Simulation summary

| compound | symmetry | method | κ_lat along the a axis at room temperature from the phonon Boltzmann equation in r2SCAN [W/(m K)] | κ_ph(300 K) parallel to b from the Peierls–Boltzmann equation at the r²SCAN level [W/(m K)] | c-axis κ_lat at room temperature from first-principles Boltzmann transport (r²SCAN) [W/(m K)] | phonon MFP at 50% of cumulative κ_L at room temperature from the Boltzmann transport equation with r2SCAN [nm] | κ_L (avg., isotopically pure, 300 K, r2SCAN-BTE) [W/(m K)] | Γ_4ph/Γ_total of heat-carrying phonons at room temperature (r2SCAN, BTE) [%] |
|---|---|---|---|---|---|---|---|---|
| Li₂C₂ (lithium carbide) | #71 | r2SCAN meta-GGA | 7.00 | 11.59 | 7.33 | 13.2 | 8.78 | 29.5 |